Task: estimate the ωB97M-V//r²SCAN+rVV10 result for GaMe3 adsorbed on Si(100)-(2×1), with one Br on each dimer atom (adsorbed without dissociation, 0.85/nm²) (remark: not checked against measurements; at best metastable, as a reacted form is lower in r2SCAN+rVV10).
Answer: adsorption energy E_ads (negative = exothermic) -0.46 eV

Task: estimate the rev-vdW-DF2 result for adsorbed SiH₃CH₃ on tetragonal MoSi₂(112) (Si termination, 12.1 O/nm² preadsorbed) (1.24 nm² surface supercell) (remark: this method missed its lab check on clean surfaces; the surface itself rearranges; the layer has a lower arrangement that the search missed; may include a further rebuilding of the surface).
Answer: E_ads (negative if bound) -0.63 eV